First-principles data

## O vacancy with added F near the Al$_2$O$_3$/Si(001) interface, 0.2 Å into the amorphous Al2O3 from interface 1, the upper (001) face of Si against Al2O3
HISS results
remark: one site in one model; the same calculation in HSE06 missed its lab check
(+1/-1) charge transition level above the Si VBM: 0.97 eV

## Ru vacancy in a stack of amorphous SiO2 between Ru(0001) electrodes with 1.1 more O per nm², electrode termination layer at interface 1, bonded to 1 O and 9 Ru atoms, sheet density 10.5×10¹³/cm²
LAK results
remark: one site in one model; only its sign was checked against measurements
change in n-type Schottky barrier height, ΔSBH_n (positive with rising EWF): -0.05 eV

## amorphous In-Ga-Zn oxide (In:Ga:Zn = 4:1:1), In atom (bonded to 4 O; 2.87 Å from the defect) at an O vacancy holding one H (charge -1; as H on metal; the missing O was bonded to 3 In and 1 Ga; nearest metals In at 2.2 Å, In at 2.2 Å, Ga at 2.6 Å, In at 2.9 Å and In at 3.0 Å)
HSE06 on r²SCAN geometries results
remark: such values missed their lab check, which had only other elements; a learned potential made the glass; metals trap two of the electrons, and in HSE06 such forms are almost never as stable as charge +1; includes a lasting rearrangement of the glass
quadrupole coupling constant C_Q of ¹¹⁵In: 150 MHz

## amorphous Si3N4 with 4.3 NH2 and 4.3 NH per nm², reaction [C4H11O3Si]* + Ru(tmm)(CO)3 → [C4H11O3Si]Ru(tmm)(CO)2* + CO (Ru(tmm)(CO)3 = tricarbonyl(trimethylenemethane)ruthenium) at a full inhibitor layer of butyltrihydroxysilane (bound by Si(nBu)(OH)3 + NH2* → SiC4H11O3* + NH3; 3.4 per nm²), less one molecule per cell,, 1.16 nm² cell, gas at 10 Pa
transition-state theory on r²SCAN+rVV10 results
remark: not checked against measurements; its edge-sharing tetrahedra may be unusually reactive; one patch of a glass that a learned potential made; the reference layer relaxed to a lower form; the slab has a lower form; with estimated vibrations
Arrhenius E$_a$ of the reaction from the adsorbed state at 250 °C: 1.86 eV
lg(A/s⁻¹) for the forward reaction of the adsorbed reactant, T = 250 °C: 13.5
log10[k(250 °C)/s⁻¹] for the adsorbed precursor state reacting: -4.4
decadic logarithm of the reverse reaction rate constant, k in s⁻¹, at 250 °C: 9.8
log10 of the reaction probability at 250 °C: -16.0